First-principles data

| Compound | Symmetry | Case | Theory | Remark | E_f [eV per atom] |
|---|---|---|---|---|---|
| IrCo5Ni4 | P3m1, trigonal | - | LDA | doubtful: it includes the strain energy of another functional's geometry | 0.1 |
| CsTiO6I | P312, trigonal | - | SevenNet-l3i5 (machine-learned potential) | - | -1.6 |
| Hf2ZrS3Se3 | P31m, trigonal | - | rVV10 | - | -1.5 |
| Au8Sb | I4/mmm, tetragonal | - | r²SCAN+SOC | doubtful: it includes the strain energy of another functional's geometry | 0.1 |
| Ge3Cl8 | P21/c, monoclinic | - | r²SCAN+rVV10 | - | -0.9 |
| Ga8AlInAs2P8 | C2, monoclinic | - | PBEsol | - | -0.4 |
| Nb3VTe8 | R-3m | sheet, 1 layer | r²SCAN+D3(BJ) | not the ground state | -0.4 |
| Mg2Rh2Zn | P4/mbm, tetragonal | - | PET-OMat-S (machine-learned potential) | - | -0.4 |
| LaYBi | P4/nmm, tetragonal | - | r²SCAN+SOC | doubtful: it includes the strain energy of another functional's geometry | -0.8 |
| V3CrMn | Cmcm | - | r²SCAN-L | doubtful: it includes the strain energy of another functional's geometry | -0.2 |
| Sr6LiMgIn4 | C2/m, monoclinic | - | rev-vdW-DF2 | doubtful: it includes the strain energy of another functional's geometry | -0.3 |
| Sr8ZnAg | Cmmm, orthorhombic | - | r²SCAN+rVV10 | - | -0.1 |